Ba2N4Nb5O5 (P4/mmm, tetragonal) by r²SCAN → atomic volume 13.6 Å^3/atom
AlGeNd (I4_1md, tetragonal) by r²SCAN → atomic volume 22.3 Å^3/atom
Cl4I2Pb3 (R-3m, rhombohedral) by DD-r²SCANH with spin-orbit coupling → bandgap difference (lowest direct − fundamental, DD-r2SCANH) 0.00 eV
hexagonal germanium selenide by r²SCAN+rVV10 → enthalpy of formation -0.24 eV/atom [experimental value: GeSe (Pnma): formation enthalpy = -50.3 kJ/mol, or -0.26066 eV/atom (298.15 K)]